At the PBE0-D3(BJ)/SMD//B3LYP-D4 level, Si–O bond cleavage in SiF$_3$-OSi(OH)$_3$ (a cluster model of SiO$_2$) by H$_3$PO$_4$ in aqueous solution (microsolvated by 2 extra waters, 1 mol/L etchant, associative route) (remark: this method missed its lab check) shows a Gibbs free energy of the reactant complex relative to the separated reactants at 25 °C of 7.5 kJ/mol, a Gibbs free energy change at 25 °C from the separated reactants to transition state 1 (Si-O bond-forming step) of 14.7 kJ/mol, a relative free energy ΔG of the adduct IM1 at 25 °C (separated reactants taken as zero) of -2.9 kJ/mol, a Gibbs energy of the Si–O bond-forming transition state (TS2) at 25 °C measured from the reactants at infinite separation of 29.0 kJ/mol, a ΔG(separated reactants → adduct Int2) at 25 °C of 21.0 kJ/mol and a Gibbs free energy of TS3 (2 H transfers) relative to the separated reactants at 25 °C of 49.5 kJ/mol.
According to r²SCAN + one-dimensional multiphonon theory with HSE06 coupling, a nearest-neighbor $\mathrm{As_{Si}}$–$\mathrm{H_{i}}$ pair in 4H-carborundum (Si site with quasi-cubic stacking, spin magnetic moments of 1 μB in the +1 charge state and 0 μB in the 0 charge state, with the +1 state in a metastable atomic configuration) (remark: one charge is never the lowest (negative U); such values missed their lab check badly, and real capture can be far faster) has a hole capture cross-section σ$_p$ at room temperature via direct multiphonon emission, defect charge q = 0 before capture of 1.4e-16 cm².
According to GGA-PBEsol, the band of the skeletal bend at N bonded to two C and Si (the highest in wavenumber of 3 such; one mode per cell) at the reacting site before the step O-SiH2(NEt2)* + H2O → O-SiH2(OH)* + HNEt2 (earlier: SiH2(NEt2)2 binds at O-H and loses NEt2 as HNEt2) on amorphous InGaZnO$_4$ surface model (OH coverage = 6.9 nm⁻²) (1.2 nm² surface cell) (remark: such values missed their lab check in r2SCAN+rVV10; one small patch, and a learned potential made the glass) has a harmonic wavenumber of 484 cm^-1.
At the PBEsol ΔSCF on r²SCAN geometries level, Al on Y's site next to F on O's site in cubic Y2O3 in Ia-3 (charge +1, on the Y site with 6 O at 2.25 to 2.33 Å, atom: F with 3 Y at 2.25 to 2.31 Å, 3 O at 2.77 to 2.86 Å and 1 Al at 2.91 Å, part of the defect) (remark: such values missed their lab check, which had only other elements) shows a F 1s core-level shift with respect to F_O in the +1 charge state of -0.45 eV.
At the PBEsol on rescaled r²SCAN geometries level, a self-supporting film (orientation (001), thickness 1.26 nm) of iridium monosilicide (IrSi) in Pnma (slab of 16 atomic layers cleaved to leave Si 0.89 Å above the underlying Ir plane on each face) shows a DOS at E$_F$ of 0.452 states/(eV atom).
At the G0W0@ωB97X-D3(BJ)//ωB97X-D3(BJ) level, gaseous Ir(iPr-amd) (name: (N,N'-diisopropylacetamidinato)iridium) (remark: not checked against measurements) shows a binding energy of occupied level 7 counted down from the HOMO, degenerate levels counted once of 11.5 eV, a binding energy of occupied level 8 counted down from the HOMO, degenerate levels counted once of 12.4 eV, a binding energy of occupied level 9 counted down from the HOMO, degenerate levels counted once of 12.5 eV, a binding energy of occupied level 10 counted down from the HOMO, degenerate levels counted once of 12.8 eV, a binding energy of occupied level 11 counted down from the HOMO, degenerate levels counted once of 13.1 eV and a binding energy of occupied level 12 counted down from the HOMO, degenerate levels counted once of 13.6 eV.
According to HSE06 hybrid DFT, interstitial O near the interface of HfO2/SiO2 on Si(110) (0.0 Å into the amorphous SiO2 from interface 1, the upper (110) face of Si against SiO2, bonded to 2 Si at charge +2, bonded to 2 Si at charge 0) (remark: one site in one model; its rebonding leaves an atom further out short of a bond; a charge may be bound only by the small cell) has a net spin magnetic moment in charge state +2 of 0.00 Bohr magnetons, a d(O–Si), shortest bond of the O atom, q = +2 of 1.609 Å and a q$_{IAO}$(O), charge state +2 of -0.89 e.
According to r2SCAN meta-GGA, Hf$_{0.75}$Zr$_{0.25}$O$_2$ with the monoclinic P21/c structure and 3.12% cationic substitution by Ge (zero stress, one Hf$_{23}$Zr$_8$GeO$_{64}$ special quasirandom structure (SQS)) (remark: not checked against measurements) has a shortest pseudocubic lattice parameter of 5.117 Å, a pseudocubic lattice parameter b$_{pc}$, with a$_{pc}$ ≤ b$_{pc}$ ≤ c$_{pc}$ of 5.166 Å and a pseudocubic long-axis length of 5.320 Å.